Calculated properties

Ag1 Li2 Sn1 in F-43m, no. 216 by RPBE -> ΔHf -0.34 eV per atom
kyanite (Al2SiO5) in P-1 by optB88-vdW (remark: doubtful: it includes the strain energy of another functional's geometry) -> ΔHf -3.17 eV per atom [experimental value: formation enthalpy = -2594 kJ/mol (kyanite, 298 K)]